With DFT (PBEsol), we obtain for LaHg3 [P63/mmc] (r2SCAN structure) a mean Fermi velocity of 5.10 ×10⁵ m/s.

With B2GP-PLYP-D3(BJ)//ωB97X-D3(BJ), we obtain for the gas-phase dissociation Ru(CO)4(thf) → Ru(CO)3(thf) + CO (thf: tetrahydrofuran) (remark: not checked against measurements) a bond dissociation energy at 0 K of 1.08 eV.

Calculations on an ordinary bond between two As atoms in the near-interface region of Al2O3 on (001)-oriented, As-terminated In0.5Ga0.5As (1.2 Å into the In0.5Ga0.5As from interface 1, the upper As-terminated (001) face of In0.5Ga0.5As against Al2O3, total charge 0, reaction: among the atoms of As-As + HF, a step that breaks As-As, Al-O and F-H and forms As-As, As-H, Al-F and Al-F) with r²SCAN+rVV10 (remark: one path at one site in one model; an end point may not be fully relaxed; not checked against measurements) yield an energy of the final state relative to the neutral site alone and HF in the gas of -1.86 eV.

With DD-RSH-CAM, we obtain for the W_Zn defect in zinc-blende ZnTe a distance from the W atom to its nearest neighbour, Te (charge +2) of 2.63 Å, a displacement of the W atom from the lattice site (charge +2) of 0.08 Å, a distance from the W atom to its nearest neighbour, Te (charge +1) of 2.66 Å, a displacement of the W atom from the lattice site (charge +1) of 0.12 Å, a distance from the W atom to its nearest neighbour, Te (charge 0) of 2.69 Å and a displacement of the W atom from the lattice site (charge 0) of 0.03 Å.

With DFT-LDA, we obtain for Gd,F-codoped polar orthorhombic ZrO2 (Pca2₁) with Gd on 3.12% of cation sites and F on 1.56% of anion sites (stress-free, one quasi-random Zr31GdO63F cell, single domain, axis 1 the long one and 3 along the polarization as counted from fluorite) (remark: not checked against measurements) a piezoelectric constant e33 of -1.75 C/m², a piezoelectric constant e31 of -1.18 C/m², a piezoelectric constant e32 of -1.69 C/m², a piezoelectric constant e15 of -0.18 C/m² and a piezoelectric constant e24 of 0.77 C/m².

Calculations on an O atom (bonded to 2 Mo at 2.15 to 2.27 Å and 2 Hf at 2.17 to 2.21 Å; 1.6 Å into the monoclinic HfO2(010) from the electrode's outer plane) in a stack of monoclinic HfO2(010) between Mo(110) electrodes with LAK ΔSCF on r²SCAN geometries (remark: atoms' shifts narrowly missed their lab check; one small model of the interface; the oxide's binding energies are probably too high) yield a core-level O 1s binding energy (from the Fermi level, calibrated to one measured line) of 530.70 eV.

With DD-r²SCAN, we obtain for Mg on Si's site in alpha-quartz SiO2 [P3221] (net spin 0 μB at charge 0 and 1 μB at charge -1) (remark: it has rearranged away from the named sites; a lower electronic state was found; one vibration describes it poorly; such barriers missed their lab check, and real ones can be far lower) a Marcus capture barrier (electron capture at charge 0) of 0.24 eV, a classical capture barrier from the configuration-coordinate curves (hole capture at charge -1) of 0.01 eV and a Marcus capture barrier (hole capture at charge -1) of 0.12 eV.

With ωB97M-V//r²SCAN+rVV10, we obtain for the reaction O-H* + Hf(MeCp)2Me(OMe) → O-Hf(MeCp)2(OMe)* + CH4 (Hf(MeCp)2Me(OMe) = methoxo(methyl)bis(methylcyclopentadienyl)hafnium) at a full inhibitor layer of aniline (bound by aniline + OH* → C6H6N* + H2O; 4.2 per nm²), less one molecule per cell, on amorphous HfO2 with 6.7 OH per nm² (1.19 nm² cell) (remark: not checked against measurements; a surface atom is drawn up, over an unknown barrier; an unconfirmed saddle; one patch of a glass that a learned potential made) a transition-state energy (relative to the separated reactants) of 1.51 eV, an activation barrier (from the adsorbed state) of 2.63 eV and a shift of the transition-state energy by the inhibitor (inhibited less uninhibited surface, each at its best site) of 2.00 eV.

Calculations on the N–Ti pair (neutral atoms, isolated) (lowest electronic state found, spin-unrestricted) with scalar-relativistic CCSD(T) (remark: unlike r2SCAN's) yield a net number of unpaired spins (0.8 Å apart) of 1.

Calculations on the Ag_i defect in tantalum heminitride (Ta2N) [#162] with optB86b-vdW on r²SCAN geometries (remark: not checked against measurements) yield a solution energy (against bulk Ag) of 7.51 eV.

With binary-encounter-Bethe (BEB) theory on Hartree-Fock orbitals with an ωB97M-V threshold, we obtain for gaseous Ti(O)H2 (name: dihydridooxotitanium) (remark: not checked against measurements; Hartree-Fock's electronic state may differ from DFT's) a total electron-impact ionization cross section at 100 eV of 5.78 Å², a total electron-impact ionization cross section at 200 eV of 4.73 Å², a total electron-impact ionization cross section at 500 eV of 2.87 Å² and a total electron-impact ionization cross section at 1000 eV of 1.77 Å².

Calculations on the gas-phase dissociative electron attachment e⁻ + GeH3(OtBu) → GeH2(OtBu) + H⁻ with PBE0-D3(BJ)//ωB97X-D3(BJ) (remark: not checked against measurements) yield a thermochemical threshold energy at 0 K of 2.76 eV.

With LC-ωPBE-D3(BJ)/SMD//B3LYP-D4, we obtain for HF2⁻ attack on SiH(SiH3)2–Br (molecular model of silicon after a halogen etch) in water with rupture of the Si–Br bond (3 further explicit waters, etchant at 1 mol/L, associative path) (remark: this method missed its lab check) a Gibbs energy of the reactant complex relative to the separated reactants (25 °C) of 25.8 kJ/mol, a Gibbs energy of the intermediate relative to the separated reactants (adduct, 25 °C) of -6.5 kJ/mol, a Gibbs energy of the second transition state relative to the separated reactants (Si-Br breaks, 25 °C) of 60.4 kJ/mol and a Gibbs energy of the product complex relative to the separated reactants (25 °C) of -30.1 kJ/mol.

Calculations on the gas-phase reaction Sb(OtBu)3 → Sb(OH)(OtBu)2 + Me2C=CH2 with PBE0-D3(BJ) (remark: not checked against measurements) yield a reaction enthalpy at 298 K of 63.3 kJ/mol and a reaction entropy at 298 K and 1 bar of 198 J/(mol K).

With r²SCAN ΔSCF on r²SCAN+rVV10 geometries, we obtain for a surface Ru atom (bonded to 9 Ru, and to Cl of the adsorbate; level with the adsorbate-free surface's top heavy atom; one of 5 alike) beside the adsorbed product of the step SiH2Cl* → SiH2* + Cl* (earlier: SiH2Cl2 dissociates at its bond to Cl) on clean (0001) surface of ruthenium (coverage 0.99 per nm²) (remark: its lab check passed, but had no case like this; two H had left the Si atom beforehand, which the equation doesn't show; the product may have lower forms) a core-level Ru 3d5/2 binding energy (from the Fermi level, calibrated to one measured line) of 279.72 eV, a core-level Ru 3d5/2 binding-energy shift (relative to the substrate's own line) of -0.27 eV, an initial-state part of the Ru 3d5/2 shift (relative to the substrate's own line) of -0.22 eV and a final-state (screening) part of the Ru 3d5/2 shift (relative to the substrate's own line) of -0.05 eV.

Calculations on an O atom (neighbours Ga at 1.84 Å (which has 4 O), Zn at 1.97 Å (4 O), In at 2.08 Å (3 O); 2.93 Å from the defect) at an O vacancy holding one H (charge -1; as H on metal; the missing O was bonded to 1 In and 3 Zn; nearest metals In at 1.6 Å, In at 1.8 Å, Zn at 2.0 Å, Zn at 3.6 Å and In at 3.9 Å) in amorphous InGaZnO4 quenched at 270 K/ps with r2SCAN meta-GGA (remark: such values missed their lab check; a learned potential made the glass; metals trap two of the electrons, and in HSE06 such forms are almost never as stable as charge +1; includes a lasting rearrangement of the glass) yield a quadrupole coupling C_Q of ¹⁷O of 5.02 MHz and a field-gradient asymmetry η of 0.53.

Calculations on Nb3Te4 [#176] (r2SCAN structure) with r2SCAN meta-GGA (remark: without dispersion, so weakly bound layers or chains may lie too far apart) yield a product ρλ of resistivity and mean free path (constant mean free path, along a) of 390 ×10⁻¹⁶ Ω m², a product ρλ of resistivity and mean free path (constant mean free path, along c) of 17.2 ×10⁻¹⁶ Ω m² and a product ρλ of resistivity and mean free path (constant mean free path, from the conductivity's mean over directions) of 47.5 ×10⁻¹⁶ Ω m².

Calculations on the electron-impact fragmentation of CHClI gas into the cation CHCl⁺ and the atomic anion I⁻ with B2GP-PLYP-D3(BJ)//ωB97X-D3(BJ) (remark: not checked against measurements) yield a thermochemical threshold energy at 0 K of 8.51 eV.

With RPBE//r²SCAN+rVV10, we obtain for the etch step *TaOF2 + *F → TaOF3(g) (the Ta is an adatom, and takes F from the terrace) on F-covered Ta(110) (3.3 F atoms per nm² on the terrace) (1.23 nm² cell) (remark: not checked against measurements; its electronic state is in doubt) an activation barrier of 0.70 eV and an overall barrier (largest rise from any state to a later one, desorption included) of 1.94 eV.

With r²SCAN+rVV10, we obtain for a w-AlN(0001) capacitor (Mo(110) electrodes, shorted, V = 0) (8 cation planes thick, bcc Mo strained to fit the film, abrupt single-domain model, polarized from bottom to top, with one N moved from the film's outermost layer into the electrode at the bottom interface, one per 42 Å², neutral cell, planes counted from the interface that the polarization points away from) (remark: not checked against measurements) a mean cation Bader charge in cation plane 1 of 2.08 e, a mean cation Bader charge in cation plane 2 of 2.40 e, a mean cation Bader charge in cation plane 3 of 2.40 e, a mean cation Bader charge in cation plane 4 of 2.40 e, a mean cation Bader charge in cation plane 5 of 2.40 e and a mean cation Bader charge in cation plane 6 of 2.40 e.

With transition-state theory on HSE06-D3(BJ)//r²SCAN+rVV10, we obtain for the reaction O-H* + MoO2Cl2 → O-MoO2Cl* + HCl (first ligand exchange) on Si(111), with one OH on each top Si atom (1.15 nm² cell) (remark: r2SCAN+rVV10 missed its lab check on barriers) a log10 of the rate of crossing the barrier in s⁻¹ (from the gas at 1 Torr, per free site, 100 °C) of 2.6, a log10 of the rate of crossing the barrier in s⁻¹ (from the gas at 1 Torr, per free site, 200 °C) of 2.1, a log10 of the rate of crossing the barrier in s⁻¹ (from the gas at 1 Torr, per free site, 300 °C) of 1.7, a log10 of the rate of crossing the barrier in s⁻¹ (from the gas at 1 Torr, per free site, 400 °C) of 1.5, a log10 of the rate constant of crossing the barrier in s⁻¹ (from the adsorbed state, 100 °C) of 2.8 and a log10 of the rate constant of crossing the barrier in s⁻¹ (from the adsorbed state, 200 °C) of 5.0.

Calculations on an atomic I adsorbate on Si-terminated t-MoSi2(112) with 16.9 preadsorbed Si/nm² (1.24 nm² cell) with rev-vdW-DF2 (remark: this method missed its lab check on clean surfaces; the surface itself rearranges; the layer rearranges into a lower form than its reference; the layer has a lower arrangement that the search missed) yield an adsorption energy (negative if bound) of -2.78 eV and a change in adsorption energy from the clean surface (positive if weaker) of -0.06 eV.

Calculations on the C_i defect in zirconium(III) nitride (ZrN) [#225] (most stable site, C takes a site of N and pushes that atom out, C next to 1 N, host N displaced off the lattice sites, C taken from diamond) with RPBE on rescaled r²SCAN geometries (remark: not checked against measurements) yield a solution energy (without zero-point energy) of 3.90 eV.

Calculations on the aqueous reaction H2O2 + Si(SiH3)2(OSiH3)2 → H2O + Si(SiH3)(OSiH3)3 (undissociated molecules at 1 mol/L in pure water, no explicit solvent) with r²SCAN-D4/SMD//B3LYP-D4 (remark: checked against only a few measurements) yield a Gibbs energy of reaction at 25 °C of -537.5 kJ/mol.